compound  symmetry  theory  result
AlZn2Ag4  Cmmm  r2SCAN  permittivity at 633 nm (ε1) -10; permittivity at 633 nm (ε2) 16
TaWMo2  Immm  r2SCAN  formation energy -0.10 eV/atom